DFT results

Ca5B3O9Br (space group C2221, no. 20) by PBE0 -> formation enthalpy -2.91 eV/atom